First-principles data

tetragonal Hg$_{2}$AgSrF$_{8}$ [I-4m2] | DFT (r2SCAN) | hole mass (in the ab plane): 36 m_e
rhombohedral Tl$_{2}$LiRbCl$_{8}$ [R32] | r²SCAN+rVV10 | hole mass (in the ab plane): 2.1 m_e | hole mass (along c): 5.8 m_e
tetragonal NiCu$_{2}$O$_{4}$ [I4$_{1}$/a] | r²SCAN+U | hole mass (in the ab plane): 5.1 m_e | hole mass (along c): 31 m_e
rhombohedral WHo$_{6}$O$_{12}$ [R-3] | DFT (r2SCAN) | hole mass (in the ab plane): 2.6 m_e | hole mass (along c): 8.3 m_e
orthorhombic Pb$_{4}$As$_{2}$S$_{6}$ICl [Pmn2$_{1}$] | r²SCAN+rVV10 | hole mass (along b): 0.41 m_e | hole mass (along c): 0.52 m_e | hole mass (along a): 3.5 m_e
ErCuTe2O6Cl [#14] | DFT (r2SCAN) | hole mass (at 25° from a): 22 m_e | hole mass (at 2° from [101]): 34 m_e | hole mass (along b): 35 m_e
monoclinic CoSrKBr$_{5}$ [C2/c] | r²SCAN+U+rVV10 | hole mass (at 2° from the normal to the bc plane): 2.7 m_e | hole mass (at 2° from c): 8.2 m_e | hole mass (along b): 13 m_e
tetragonal Pb$_{2}$Cs$_{3}$I$_{2}$Cl$_{5}$ [I4/mmm] | r²SCAN+rVV10 | hole mass (in the ab plane): 0.32 m_e
monoclinic NiY$_{2}$B$_{4}$O$_{10}$ [P2$_{1}$/c] | r²SCAN+U | hole mass (along [101]): 4.2 m_e | hole mass (along b): 6.3 m_e | hole mass (at 24° from a): 9.8 m_e
triclinic SrMo$_{2}$O$_{11}$Se$_{2}$ [P-1] | r²SCAN+rVV10 | hole mass (at 7° from [10−1]): 2.2 m_e | hole mass (at 9° from [101]): 3.1 m_e | hole mass (at 10° from the normal to the ac plane): 11 m_e
trigonal Au$_{6}$TlCs$_{3}$S$_{5}$ [P31m] | r²SCAN+rVV10 | hole mass (in the ab plane): 14 m_e | hole mass (along c): 8.4 m_e
monoclinic Re$_{3}$Tl$_{2}$S$_{6}$ [C2/c] | DFT (r2SCAN) | hole mass (at 4° from a): 0.51 m_e | hole mass (along b): 1.2 m_e | hole mass (at 4° from the normal to the ab plane): 1.4 m_e